Simulation summary

GaAs, As–Ga complex (As_Ga–Ga_As), charge +1, spin 1/2, about Cs symmetry, nucleus: Ga with 3 Ga at 2.39 to 2.49 Å and 1 As at 2.52 Å, part of the defect and with the most spin by r²SCAN on HSE06 geometries (remark: probably depends on the cell's size; sensitive to the k-mesh) -> spin-up minus spin-down electron count in the atom's Voronoi cell 0.207 electrons
4H-SiC (P63mc), vanadium (V, which isn't a vacancy) on Si's site next to a vacancy of C, 4H polytype, charge -2, spin 1/2, on the hexagonal site of C and the quasi-cubic site of Si, about Cs symmetry, nucleus: Si with 3 C at 1.92 to 1.96 Å and 1 V at 2.58 Å, 2.58 Å from the atom with the most spin, mean of 2 alike by HSE06 hybrid DFT -> spin-up minus spin-down electron count in the atom's Voronoi cell -0.048 electrons, net s-electron spin within the atom's projector augmented-wave sphere -0.011 electrons, atomic p spin population ρ_p (PAW sphere) -0.019 electrons
diamond cubic Si (Fd-3m), Au on Si's site next to In on Si's site, charge -1, spin 1/2, about Cs symmetry, nucleus: Si with 4 Si at 2.36 Å, 3.82 Å from the atom with the most spin, mean of 2 alike by PBEsol on HSE06 geometries -> spin-up minus spin-down electron count in the atom's Voronoi cell 0.028 electrons
monoclinic HfO2 (No. 14), S–Ta complex (S_O–Ta_Hf), charge 0, spin 1/2, on the O site with 3 Hf at a mean 2.08 Å, about C1 symmetry, nucleus: Ta with 6 O at 2.08 to 2.21 Å and 1 S at 2.32 Å, part of the defect and with the most spin by r²SCAN on HSE06 geometries -> spin-up minus spin-down electron count in the atom's Voronoi cell 0.628 electrons
HfSiO4 (I41/amd), Al on Si's site next to Ti on Hf's site, charge +2, spin 3/2, about C1 symmetry, nucleus: Hf with 8 O at 2.05 to 2.31 Å, 4.05 Å from the atom with the most spin by DD-PBE0 on HSE06 geometries -> spin-up minus spin-down electron count in the atom's Voronoi cell -0.014 electrons
AlN, Be–Ti complex (Be_Al–Ti_Al), charge -1, spin 1/2, about Cs symmetry, nucleus: Ti with 5 N at 1.91 to 2.74 Å, part of the defect and with the most spin by r²SCAN on HSE06 geometries -> spin-up minus spin-down electron count in the atom's Voronoi cell 0.850 electrons
HfZrO4 (No. 7), Si–W complex (Si_Hf–W_Hf), polar orthorhombic phase, Hf and Zr in alternate (001) planes, charge -1, spin 3/2, about C1 symmetry, nucleus: Hf with 7 O at 2.04 to 2.31 Å, 3.44 Å from the atom with the most spin by r²SCAN on HSE06 geometries -> spin-up minus spin-down electron count in the atom's Voronoi cell 0.008 electrons
rutile SnO2, Re atom occupying a Sn lattice site, charge +2, spin 1/2, about D2h symmetry, nucleus: Re with 6 O at 1.89 to 1.94 Å, part of the defect and with the most spin by r²SCAN on HSE06 geometries -> spin-up minus spin-down electron count in the atom's Voronoi cell 0.740 electrons
cubic Y2O3 (Ia-3), Sn on Y's site, charge 0, spin 1/2, on the Y site with 6 O at a mean 2.28 Å, about S6 symmetry, nucleus: Y with 6 O at 2.28 to 2.29 Å, 5.3 Å from the atom with the most spin, mean of 6 alike by HSE06 hybrid DFT (remark: this charge is never the stable one) -> spin-up minus spin-down electron count in the atom's Voronoi cell 0.001 electrons
α-quartz SiO2 (No. 154), K interstitial, charge 0, spin 1/2, about C1 symmetry, nucleus: Si with 4 O at 1.68 to 1.75 Å, with the most spin by r²SCAN on HSE06 geometries (remark: this charge is never the stable one) -> spin-up minus spin-down electron count in the atom's Voronoi cell 0.569 electrons
β-Si3N4 (No. 176), Bi atom occupying a Si lattice site, charge -2, spin 1/2, about Cs symmetry, nucleus: Si with 4 N at 1.71 to 1.74 Å, 5.66 Å from the atom with the most spin, mean of 2 alike by PBEsol on HSE06 geometries -> spin-up minus spin-down electron count in the atom's Voronoi cell 0.001 electrons
baddeleyite (ZrO2), C–Hf complex (C_O–Hf_Zr), charge +3, spin 1/2, on the O site with 3 Zr at a mean 2.09 Å, about C1 symmetry, nucleus: Hf with 6 O at 2.03 to 2.30 Å and 1 C at 2.46 Å, part of the defect, 2.46 Å from the atom with the most spin by HSE06 hybrid DFT -> spin-up minus spin-down electron count in the atom's Voronoi cell 0.050 electrons, net s-electron spin within the atom's projector augmented-wave sphere 0.002 electrons, atomic p spin population ρ_p (PAW sphere) 0.004 electrons, d-projected spin magnetization within the atom's PAW sphere 0.037 electrons